Formula & Symmetry & Case & Method & Remark & ΔE vs. lowest-energy terrace site [eV] \\
\hline
Al & Fm-3m & adsorbed atomic F on the (111) surface, unreconstructed, with the B step (close-packed, with a triangular microfacet), on the vicinal (332) surface with terraces 13.1 Å wide, one F per 8.5 Å of step, with F at the step, bonded to 1 Al of the step's edge & PBEsol & not checked against measurements & -0.38 \\